Simulation summary

crystal, space group, case, method, remark, result, experiment
rhombohedral LaMg2O6Ta, "R-3, rhombohedral", -, DFT (PBEsol), doubtful, electron effective mass 1.05 m₀, -
tetragonal ordered KBr0.2I0.8, "I4/mmm, tetragonal", -, PBEsol+D3(BJ), -, cell volume per atom 38.6 Å^3/atom, -
Cs2SnBrCl3I2, Fmm2, -, HSE06 hybrid DFT, -, cell volume per atom 39.4 Å^3/atom, -
Sr3BiBr3, Pm-3m, -, HISS, -, cell volume per atom 38.8 Å^3/atom, -
tetragonal CdS3Se2Sn4, "I4mm, tetragonal", on the lattice of Pb4CdS3Se2, r2SCAN meta-GGA, -, ⟨d_NN⟩ 2.670 Å; average Sn-site bond length (6 nearest neighbors) 3.017 Å, -
hexagonal CuNiTa, "P63/mmc, hexagonal", on the lattice of TaIrNi, LAK, -, net magnetic moment μ 0.00 μB per atom, -
tetragonal AlGaNiPd, "P4mm, tetragonal", -, r2SCAN meta-GGA, -, electron-phonon resistivity at 300 K 10.7 μΩ-cm, -
tetragonal CaCuN, "P42/mmc, tetragonal", -, DFT (PBEsol), doubtful: the gap is so narrow that the bands may be inverted, directionally averaged hole effective mass (harmonic mean) 1.401 m₀, -
CsHgBrCl2, P21/m, -, r2SCAN meta-GGA, -, max. Γ phonon freq. (computed cell) 263.7 cm-1, -
monoclinic Ag2Al3CuO6, "C2/m, monoclinic", -, HSE06 hybrid DFT, -, calculated E_gap 3.03 eV, -
tetragonal calcium tungstate, "I41/a, tetragonal", -, HSE06+BSE, -, lowest direct exciton binding energy 1.392 eV; first bright exciton energy E_X 4.624 eV; n at 589 nm including e–h interaction 2.061, refractive index 1.92 (at 430 nm)
monoclinic Cd2MgSeTe2, "C2, monoclinic", -, DD-PBE0, -, calculated E_g^dir 1.145 eV, -
monoclinic AlLa2NiO6, "C2/m, monoclinic", -, r2SCAN meta-GGA, -, max. Γ phonon freq. (computed cell) 726.4 cm-1; largest single-site spin moment (m_max) 0.902 μB, -
monoclinic Se5Ta2, "C2/m, monoclinic", -, DFT (PBEsol), -, cell volume per atom 33.4 Å^3/atom, -
Mg3Cu2ZnSi2, P3m1, -, PET-OMat-S (machine-learned potential), -, lowest zone-center optical phonon frequency (negative if imaginary) 74.05 cm-1, -
trigonal Hf2Te6Ti, "P-3m1, trigonal", +1% biaxial strain in the (0001) plane, rVV10, -, cell volume per atom 30.6 Å^3/atom, -